- Hg2Zn4S2Te3Se in Cm, no. 8: HSE06 hybrid DFT (remark: doubtful: it includes the strain energy of another functional's geometry) energy of mixing from HgZn2SSe2 and HgZn2STe2 in the P3m1 structure 2.765 meV/atom